crystal; space group; method; result
PrSmO₂Cl₂; P4mm, No. 99; r²SCAN shifted to the HSE06 gap; "ordinary refractive index at 589 nm 2.03; refractive index along the c axis at 589 nm 1.99"
YSc4S6; Cmcm; r2SCAN meta-GGA; worst-axis ρ_0λ 175 ×10⁻¹⁶ Ω m²
SrAg₂ZnF₆ (strontium silver zinc fluoride); P2₁/c, No. 14; HSE06 hybrid DFT; "calculated lowest direct bandgap 4.00 eV; calculated band gap with SOC 3.83 eV"
Na₂GaBS₄; I-4, No. 82; r2SCAN meta-GGA; electron effective mass 0.64 m_0